Ge on Sn's site beside a vacancy of S in free-standing monolayer 1T-SnS2 by HSE06 (remark: such values missed their lab check) → transition level ε(0/-) measured from the VBM 2.61 eV, transition level ε(0/-) measured down from the CBM -0.08 eV, vacuum-referenced (0/-1) charge transition level -4.83 eV, transition level ε(-/2-) measured from the VBM 2.89 eV, transition level ε(-/2-) measured down from the CBM -0.37 eV, vacuum-referenced (-1/-2) charge transition level -4.55 eV
zincblende cadmium sulphide (space group F-43m), In replacing Cd (In$_\text{Cd}$) by r2SCAN with HSE06 band edges + a hydrogenic model with r2SCAN's band mass (remark: this method missed its lab check) → transition level ε(+/0) measured from the VBM 2.08 eV, transition level ε(+/0) measured down from the CBM 0.03 eV [measured: CdS (P63mc): defect level below the conduction band 0.03 eV (for In, donor), defect level below the conduction band 27 meV (for In, donor, from fit to carrier concentration versus temperature, temperature-dependent Hall effect)]
atomic platinum adsorbed on a freestanding monolayer of gray arsenic by rev-vdW-DF2 (remark: the same atoms are lower as another defect; such values missed their lab check) → transition level ε(0/-) measured from the VBM 1.37 eV, transition level ε(0/-) measured down from the CBM 0.19 eV, vacuum-referenced (0/-1) charge transition level -4.12 eV
indium arsenide, Nb replacing In (Nb$_\text{In}$) by r2SCAN+rVV10 with HSE06 band edges (remark: spin-orbit coupling matters here, and is left out; less sure for a partly filled d or f shell; a charge may not be stable; this method missed its lab check) → transition level ε(2+/+) measured from the VBM 0.15 eV, transition level ε(2+/+) measured down from the CBM 0.27 eV